{"compound": "InF3(01-12)", "system": "ligand transfer F* + Ga(NMe2)3 → NMe2* + GaF(NMe2)2, which hands NMe2 to a top In atom (originally bonded to 6 F), surface area of 1.17 nm² per cell", "method": "r²SCAN+rVV10", "remark": "the saddle may be that of another motion", "Bader charge of the reacting In atom at the transition state [e]": 2.07, "Bader charge of the reacting F atom at the transition state [e]": -0.74, "Bader charge of the reacting Ga atom at the transition state [e]": 1.76, "Bader charge of the reacting N atom at the transition state [e]": -1.15}
{"compound": "amorphous SiO2 with 4.1 OH per nm²", "system": "reaction O-H* + O-In(OH)2* → (O)2In(OH)* + H2O (condensation; following O-H* + InMe3 → O-InMe2* + CH4 and then O-InMe2* + H2O → O-InMe(OH)* + CH4 and then O-InMe(OH)* + H2O → O-In(OH)2* + CH4; the grafted In is bonded to one O and one OH of the surface), 1.45 nm² cell", "method": "r²SCAN+rVV10", "remark": "one patch of a glass that a learned potential made; charges from the smooth valence density", "Bader charge of the reacting In atom at the transition state [e]": 1.90}
{"compound": "bare InAs(110)", "system": "etch step CH2F2(g) → CH2F (on 1 As) + F (on 1 In) (CH2F2 breaking its C-F bond), 1.57 nm² cell", "method": "r²SCAN+rVV10", "remark": "charges from the smooth valence density", "Bader charge of the reacting In atom at the transition state [e]": 0.98, "Bader charge of the reacting C atom at the transition state [e]": 0.75, "Bader charge of the reacting F atom at the transition state [e]": -0.69}